DFT results

uncovered (111) face of CoSi2 with a terminal silicon–cobalt–silicon trilayer, B atom (bonded to 3 Cl, and to Co of the surface) of intact adsorbed BCl3, coverage 0.91 per nm² | r2SCAN ΔSCF on r2SCAN+rVV10 geometries (remark: its lab check passed, but had no case like this; at best metastable, as a reacted form is lower) | binding energy of the B 1s photoemission line (zero at the Fermi level, calibrated using one measured line) 191.85 eV
clean monoclinic HfO2(-111) surface, B atom (bonded to 4 H and B; one of 2 alike) of intact adsorbed B2H6, coverage 0.76 per nm² | HSE06 ΔSCF on r2SCAN+rVV10 geometries (remark: its lab check passed, but had no case like this; at best metastable, as a reacted form is lower) | B 1s XPS binding energy referred to the vacuum level of the surface before adsorption and calibrated to a single measured peak 195.94 eV